| crystal | case | functional | mean surface-adsorbate Si-Cu bond length [Å] | mean surface-adsorbate Cl-Cu bond length [Å] | mean Bader charge of the largest adsorbed fragment of a molecule [e] | Δμ per cell vs. the uninhibited surface (positive for positive end outward) [e Å] |
|---|---|---|---|---|---|---|
| clean (111) facet of Cu | inhibitor layer of trichloro(propyl)silane (bound by Si(nPr)Cl3 → SiC3H7Cl2* + Cl*), A = 1.48 nm², θ = 0.7 molecules nm⁻² | r²SCAN+rVV10 | 2.50 | 2.67 | -0.13 | 0.19 |